Relaxed structures from a DFT study of cleavage through a sheet of In on Mo sites in the (100) plane of Mo (Im-3m); 2.52 In per nm² or 1 per 4 primitive cells of the plane, neutral cell, cut between atomic planes 1.58 Å apart

They can include metastable forms, forms that only their symmetry keeps from distorting, and reference structures, such as a clean host or a free molecule. Many lattices were held, and may come from another functional. Learned potentials proposed many of the starting structures, and made any amorphous part.

A slab (1 In and 39 Mo atoms), relaxed in r2SCAN with the first 8 atoms held:
40
Lattice="6.3028 0 0 0 6.3028 0 0 0 26.7" pbc="T T F"
Mo 1.576 1.575 12.553
Mo 4.727 1.575 12.553
Mo 1.576 4.727 12.553
Mo 4.727 4.727 12.553
Mo 0 0 14.128
Mo 3.152 0 14.128
Mo 0 3.151 14.128
Mo 3.152 3.151 14.128
Mo 1.403 1.403 6.361
Mo 4.9 1.742 6.362
Mo 4.555 4.555 6.366
Mo 1.743 4.899 6.362
Mo 3.159 0.007 7.796
Mo 3.139 3.138 7.794
Mo 0.007 3.158 7.796
Mo 6.293 6.293 7.796
Mo 1.572 1.572 9.406
Mo 4.728 1.576 9.406
Mo 1.577 4.728 9.406
Mo 4.724 4.724 9.408
Mo 3.149 3.148 10.958
Mo 6.302 3.15 10.961
Mo 3.15 6.301 10.961
Mo 6.299 6.299 10.964
Mo 1.58 1.58 15.729
Mo 4.725 1.577 15.728
Mo 1.578 4.724 15.728
Mo 4.726 4.725 15.727
Mo 0 0 17.236
Mo 3.153 0.002 17.252
Mo 0.002 3.153 17.252
Mo 3.153 3.152 17.311
Mo 1.557 1.557 18.9
Mo 4.75 1.557 18.898
Mo 1.558 4.749 18.898
Mo 4.748 4.747 18.898
Mo 0 0 20.221
Mo 3.155 0.004 20.259
Mo 0.004 3.154 20.259
In 3.153 3.153 20.813

A periodic cell of the crystal with a sheet of the guest (InMo39), relaxed in r2SCAN with its height free:
{"group": "P4/mmm", "cell": {"a": 6.303, "c": 15.825}, "sites": [["In", "1d", 0.5, 0.5, 0.5], ["Mo", "1b", 0, 0, 0.5], ["Mo", "2e", 0, 0.5, 0.5], ["Mo", "2g", 0, 0, 0.1001], ["Mo", "2g", 0, 0, 0.2982], ["Mo", "2h", 0.5, 0.5, 0.1005], ["Mo", "2h", 0.5, 0.5, 0.3012], ["Mo", "4i", 0, 0.5, 0.0994], ["Mo", "4i", 0, 0.5, 0.2983], ["Mo", "4j", 0.2499, 0.2499, 0], ["Mo", "8r", 0.2441, 0.2441, 0.397], ["Mo", "8r", 0.2501, 0.2501, 0.199]]}
